According to DFT (r2SCAN), a Zn atom (bonded to 5 O; 2.40 Å from the defect) at interstitial H (charge +1; as a hydroxyl; nearest metals Zn at 2.2 Å, Zn at 2.4 Å, Zn at 2.7 Å, In at 2.7 Å and In at 2.9 Å) in amorphous form of InGaZnO4 (remark: not checked against measurements; a learned potential made the glass; without the cell's charged background, about 0.2 eV higher per unit of positive charge; with the core hole its sign may differ) has a Zn 1s XPS binding energy shift (initial-state approximation) referenced to the mean of all Zn sites in the defect-free film of -0.11 eV and a defect-induced initial-state shift in the Zn 1s binding energy of the same atom of 0.12 eV. According to DFT (r2SCAN), a Zn atom (bonded to 4 O; 3.84 Å from the defect) at an O vacancy holding one H (charge +1; as H on metal; the missing O was bonded to 3 In; nearest metals In at 2.1 Å, In at 2.3 Å, In at 2.6 Å, In at 2.9 Å and In at 3.3 Å) in a-InGaZnO (In:Ga:Zn = 5:1:6) (remark: not checked against measurements; a learned potential made the glass; without the cell's charged background, about 0.2 eV higher per unit of positive charge; with the core hole its sign may differ) has a Zn 1s XPS binding energy shift (initial-state approximation) referenced to the mean of all Zn sites in the defect-free film of 0.03 eV and a defect-induced initial-state shift in the Zn 1s binding energy of the same atom of 0.00 eV. According to DFT (r2SCAN), a Zn atom (bonded to 4 O; to 5 O without the defect; 3.51 Å from the defect) at an O vacancy (charge +2; the missing O was bonded to 1 Ga and 3 Zn; nearest metals Zn at 1.8 Å, Zn at 2.3 Å, Zn at 2.3 Å, Ga at 2.3 Å and Ga at 3.2 Å) in a-InGaZnO (In:Ga:Zn = 1:1:4) (remark: not checked against measurements; a learned potential made the glass; includes a lasting rearrangement of the glass; without the cell's charged background, about 0.2 eV higher per unit of positive charge; with the core hole its sign may differ) has a Zn 1s XPS binding energy shift (initial-state approximation) referenced to the mean of all Zn sites in the defect-free film of -0.10 eV and a defect-induced initial-state shift in the Zn 1s binding energy of the same atom of 0.35 eV. At the DFT (r2SCAN) level, a Zn atom (neighbours O at 1.89, 1.92, 1.95 and 2.09 Å; nearest metal Ga at 2.91 Å; 2.39 Å from the defect) at interstitial H (charge +1; as a hydroxyl; nearest metals Zn at 2.4 Å, Zn at 2.6 Å, In at 2.7 Å, In at 2.7 Å and In at 2.8 Å) in a-InGaZnO (In:Ga:Zn = 2:2:1) (remark: not checked against measurements; a learned potential made the glass; without the cell's charged background, about 0.2 eV higher per unit of positive charge; with the core hole its sign may differ) shows a Zn 1s XPS binding energy shift (initial-state approximation) referenced to the mean of all Zn sites in the defect-free film of 0.11 eV and a defect-induced initial-state shift in the Zn 1s binding energy of the same atom of 0.48 eV.